PBE gives a two-dimensional (2D) nanosheet of Bi2BaTe4 an IP of 5.71 eV. Experiment gives LiNbO3 (R3c) a formation enthalpy of -1365.2 kJ/mol (hexagonal, 298 K). PW91 gives ferroelectric lithium metaniobate a formation enthalpy of -2.68 eV atom⁻¹.